| crystal | system | theory | remark | q_O (IAO, ground state) [e] |
|---|---|---|---|---|
| Al2O3 on the As-terminated GaAs(001) surface | O atom (bonded to 3 Al at 1.75 to 1.85 Å; 3.1 Å from the defect's centre; 1.9 Å into the amorphous Al2O3 from the interface) at an As dangling bond (backed by two Ga and one As) (charge -1; 0.7 Å into the GaAs from the interface) in a stack | HSE06 | one small model of the interface | -0.88 |
| amorphous HfO2 on single-layer WS2 | O atom (bonded to 4 Hf at 2.08 to 2.41 Å; 4.6 Å from the defect's centre; 5.2 Å into the amorphous HfO2 from the other interface) at an O vacancy (charge +2; 4.2 Å into the amorphous HfO2 from the interface) in a stack | HSE06 on HSE06+D3(BJ) geometries | one small model of the interface | -0.80 |
| m-HfO2(001) on a-SiO2 | O atom (bonded to 4 Hf at 2.09 to 2.26 Å; 2.1 Å from the defect's centre; 5.2 Å into the monoclinic HfO2 from the interface) at interstitial H (charge -1; 4.5 Å into the monoclinic HfO2 from the interface) in a stack | HSE06 | one small model of the interface | -0.77 |
| SiO2 on Si(001) (model 3) | O atom (bonded to 2 Si at 1.61 to 1.62 Å with an angle of 155°; 4.2 Å from the defect's centre; 0.3 Å into the amorphous SiO2 from the interface) at a Si vacancy with added 4 H (charge 0; 3.4 Å into the Si from the interface) in a stack | HSE06 | one small model of the interface | -0.91 |
| all-amorphous HfO2-on-InGa3Zn2O8 stack | O atom (bonded to 1 H at 0.98 Å and 2 Hf at 2.11 to 2.18 Å; bonded to the added H; 5.2 Å into the amorphous HfO2 from the interface) at interstitial H (charge +1; 5.7 Å into the amorphous HfO2 from the interface) in a stack | HSE06 | one small model of the interface; includes a wider rearrangement of the stack | -0.76 |
| all-amorphous Al2O3-on-InGaZnO4 stack | O atom (bonded to 2 Ga at 1.82 Å and 1 Zn at 1.92 Å; 3.0 Å from the defect's centre; 2.5 Å into the amorphous InGaZnO4 from the interface) at an O vacancy with added S (charge 0; 2.6 Å into the amorphous InGaZnO4 from the interface) in a stack | HSE06 | one small model of the interface | -0.90 |
| orthorhombic Hf0.5Zr0.5O2(100) on amorphous SiO2 | O atom (bonded to 3 Si at 1.80 to 1.86 Å; 4.7 Å from the defect's centre; 4.7 Å into the amorphous SiO2 from the other interface) at an O vacancy (charge +2; 4.6 Å into the amorphous SiO2 from the interface) in a stack | HSE06 | one small model of the interface; the alloy is an ordered stand-in; atoms move off their sites | -0.84 |
| HfO2/SiO2/Si(110) | O atom (bonded to 4 Hf at 2.07 to 2.43 Å; 2.7 Å from the defect's centre; 4.2 Å into the amorphous HfO2 from the SiO2/HfO2 interface nearest the channel's lower face) at an O vacancy (charge +1; spin moment 1 μB; 4.8 Å into the amorphous HfO2 from the SiO2/HfO2 interface nearest the channel's upper face) in a stack | HSE06 | one small model of the interface | -0.81 |
| all-amorphous Al2O3-on-In3GaZn2O8 stack | O atom (bonded to 1 H at 1.00 Å, 2 In at 2.18 to 2.30 Å and 1 Al at 2.23 Å; bonded to the added H and Al; 6.7 Å into the amorphous In3GaZn2O8 from the interface) at Al on In's site with added H (charge +1; 6.9 Å into the amorphous In3GaZn2O8 from the interface) in a stack | HSE06 | one small model of the interface | -0.74 |
| amorphous Al2O3 on amorphous SiO2 | O atom (bonded to 3 Si at 1.70 to 1.83 Å; 4.1 Å from the defect's centre; 2.0 Å into the amorphous SiO2 from the interface) at an O vacancy (charge +2; 3.1 Å into the amorphous SiO2 from the interface) in a stack | HSE06 | one small model of the interface; atoms move off their sites | -0.84 |
| amorphous Al2O3 on monolayer WSe2 | O atom (bonded to 1 H at 0.96 Å and 1 Al at 1.76 Å with an angle of 111°; 2.9 Å from the defect's centre; 0.9 Å into the amorphous Al2O3 from the interface) at an O dangling bond (backed by one Al) (charge -1; 1.7 Å into the amorphous Al2O3 from the interface) in a stack | HSE06 on HSE06+D3(BJ) geometries | one small model of the interface; includes a wider rearrangement of the stack; a bond of the stack has broken; the defect has rebonded away from its first site | -0.89 |
| SiO2 on (11-20) 4H-SiC | O atom (bonded to 2 Si at 1.58 to 1.59 Å with an angle of 161°; 4.7 Å from the defect's centre; 4.9 Å into the amorphous SiO2 from the interface) at an O vacancy (charge 0; 2.0 Å into the amorphous SiO2 from the interface) in a stack | HSE06 | one small model of the interface | -0.93 |
| all-amorphous Al2O3-on-InGa3Zn2O8 stack | O atom (bonded to 3 Ga at 1.89 to 2.09 Å and 1 In at 2.41 Å; 2.3 Å from the defect's centre; 6.5 Å into the amorphous InGa3Zn2O8 from the interface) at an O vacancy (charge 0; 6.5 Å into the amorphous InGa3Zn2O8 from the interface) in a stack | HSE06 | one small model of the interface | -0.77 |
| all-amorphous HfO2-on-In2O3 stack | O atom (bonded to 1 H at 1.05 Å, 2 Hf at 2.15 Å and 1 In at 2.26 Å; bonded to the added H; 1.7 Å into the amorphous HfO2 from the interface) at Al on In's site with added H (charge +1; 1.0 Å into the amorphous HfO2 from the interface) in a stack | HSE06 | one small model of the interface | -0.75 |
| all-amorphous ZrO2-on-SiO2 stack | O atom (bonded to 1 Si at 1.63 Å and 2 Zr at 2.17 to 2.33 Å; 4.8 Å from the defect's centre; 0.1 Å into the amorphous ZrO2 from the interface) at an O vacancy (charge +2; 2.8 Å into the amorphous ZrO2 from the interface) in a stack | HSE06 | one small model of the interface; includes a wider rearrangement of the stack; atoms move off their sites | -0.91 |